Simulation summary

Within HSE, SrAs₂S₄ (P1) is found to have a valence-band N_v*K* at the HSE06 level of 1.8, a smallest principal hole effective mass (HSE06) of 0.86 m_e, a largest principal hole effective mass (HSE06) of 3.83 m_e, a smallest HSE06-calculated vertical energy distance from the hole band to the next band near the VB edge of 0.48 eV, an assured hole Fermi surface complexity factor (HSE06) of 1.6 and an assured hole density-of-states effective mass (HSE06) of 1.94 m_e.

Within HSE, cobalt phosphoselenide (CoPSe) (Pbca) is found to have a valence-band N_v*K* at the HSE06 level of 4.0, a smallest principal hole effective mass (HSE06) of 0.35 m_e, a largest principal hole effective mass (HSE06) of 0.71 m_e, a smallest HSE06-calculated vertical energy distance from the hole band to the next band near the VB edge of 0.10 eV, an assured hole Fermi surface complexity factor (HSE06) of 4.0 and an assured hole density-of-states effective mass (HSE06) of 1.14 m_e.